DFT results

Task: estimate the GFN1-xTB (tight binding) result for ordered In₀.₂Ga₀.₈As (R3m, rhombohedral) (remark: without LO-TO splitting).
Answer: top zone-centre optical mode 256 cm-1

Q: What does DFT (LDA) give for InYN₂ (P4/mmm, tetragonal)?
A: The density of states at the Fermi energy is 0.026 states/eV per atom, the modulus of rigidity (Hill average) is 111.6 GPa, the VRH Young's modulus is 275.6 GPa, the elastic stiffness constant C11 is 331.8 GPa, the elastic stiffness constant C12 is 87.13 GPa and the elastic stiffness constant C13 is 100.2 GPa.

Q: What does DFT-r2SCAN give for Hf₃CN₂ (P2₁/m, monoclinic) (+2% equibiaxial strain in (001))?
A: The cell length a is 5.695 Å, the unit-cell parameter b is 3.286 Å, the c is 7.787 Å, the density is 13.12 g/cc, the mean nearest-neighbour (NN) spacing is 2.271 Å and the d_min(C–first shell) is 2.252 Å.

Task: estimate the PET-OMat-S (machine-learned potential) result for Nb₅TiCN₅ (P4mm, tetragonal).
Answer: elastic stiffness constant C44 48.56 GPa